a free-standing (010) film of 2 cation layers cut from polar orthorhombic (Pca21) HfO2, polar axis c, with 2 × (O replaced by 2 F) on each face per 26 Å² cell by r²SCAN+rVV10 (remark: not checked against measurements; the film left that phase as it relaxed, and what it became depends on the search; the k-mesh can miss a band edge) => average ionization potential of the two surfaces 7.83 eV, mean electron affinity of the two faces 2.57 eV, calculated energy band gap (counting any surface states) 5.3 eV